{"compound": "a free-standing (101) film of 8 cation layers cut from polar orthorhombic (Pca21) ZrO2", "system": "polar axis c, 1×2 cell, with 3 × (F⁻ added on the positive face and O replaced by F on the negative face) per 74 Å² cell", "method": "r²SCAN+rVV10", "remark": "not checked against measurements", "polar displacement in the film's middle as a share of the bulk's (along the bulk's direction) [%]": 137, "polar displacement of the cations relative to the anions in the film's middle (in-plane magnitude) [Å]": 0.252, "polar displacement of the cations relative to the anions in the film's middle (toward the positive face) [Å]": 0.309}
{"compound": "Pca2_1 Hf0.5Zr0.5O2 (110) slab in vacuum (8 cation layers)", "system": "polar axis along c, alternating Hf/Zr layers, 3 extra O per 37 Å² on each face, bound as peroxide", "method": "r²SCAN+rVV10", "remark": "not checked against measurements", "polar displacement in the film's middle as a share of the bulk's (along the bulk's direction) [%]": 96, "polar displacement of the cations relative to the anions in the film's middle (in-plane magnitude) [Å]": 0.277, "polar displacement of the cations relative to the anions in the film's middle (out-of-plane magnitude) [Å]": 0.002}
{"compound": "freestanding polar orthorhombic (Pmn2_1) HfO2 (100) slab with 8 cation layers", "system": "3.4 x 5.1 x 3.8 Å reference cell for hkl, uncovered surfaces", "method": "r²SCAN+rVV10", "remark": "not checked against measurements", "polar displacement in the film's middle as a share of the bulk's (along the bulk's direction) [%]": 101, "polar displacement of the cations relative to the anions in the film's middle (in-plane magnitude) [Å]": 0.318, "polar displacement of the cations relative to the anions in the film's middle (out-of-plane magnitude) [Å]": 0.000}
{"compound": "a free-standing (0001) film of 4 cation layers cut from wurtzite (P63mc) GaN", "system": "2×2 cell, with 3 × (F⁻ added on the positive face and H⁺ added on the negative face) per 35 Å² cell", "method": "r²SCAN+rVV10", "remark": "not checked against measurements", "polar displacement in the film's middle as a share of the bulk's (along the bulk's direction) [%]": 101, "polar displacement of the cations relative to the anions in the film's middle (in-plane magnitude) [Å]": 0.000, "polar displacement of the cations relative to the anions in the film's middle (toward the positive face) [Å]": 0.647}
{"compound": "free-standing wurtzite (P6_3mc) ZnO(0001) slab with 6 cation layers", "system": "(2×2) surface cell, NH2⁻ on the positive face and H⁺ on the negative face, 2 of each added per 36 Å²", "method": "r²SCAN+rVV10", "remark": "not checked against measurements", "polar displacement in the film's middle as a share of the bulk's (along the bulk's direction) [%]": 103, "polar displacement of the cations relative to the anions in the film's middle (in-plane magnitude) [Å]": 0.004, "polar displacement of the cations relative to the anions in the film's middle (toward the positive face) [Å]": 0.640}